Calculated properties

Formula; Symmetry; Case; Theory; Formation energy E_f [eV]
In3Al3P5Sb; Cm; neutral P vacancy (V_P) (site 1 of 5), 36-atom supercell, elemental reference states; r2SCAN; 4.22